## AlGaS5 (I-4)
HSE06 results
calculated band-gap energy: 2.84 eV

## gamma-triphosphorus pentanitride, -1% uniaxial strain parallel to [100]
SCAN+rVV10 results
energy relative to the unstrained structure: 2.427 meV per atom
axial stress under uniaxial loading (tensile positive): -9.336 GPa

## BaF6Re (R-3)
r2SCAN+rVV10 results
remark: doubtful: it includes the strain energy of another functional's geometry
formation energy: -3.01 eV per atom

## AuCa2Sb (Fm-3m), using the Ca2AuBi cell parameters
r2SCAN results
average nearest-neighbor distance: 3.284 Å
⟨dNN⟩ (Sb site, 8-fold coordination): 3.284 Å